Calculated properties

Task: estimate the DFT-r2SCAN result for orthorhombic IrBi2 (space group Pnnm).
Answer: energy of formation -0.04 eV/atom

Task: estimate the DFT-PBE result for tetragonal CsTl4F5 (space group I-4).
Answer: energy of formation -1.90 eV/atom

Q: What does DFT-HSE06 give for trigonal LuAgF4 (space group P3)?
A: The energy of formation is -3.17 eV/atom.

Q: What does r2SCAN+U give for trigonal Na2UF6 (space group P-31m)?
A: The energy of formation is -3.57 eV/atom.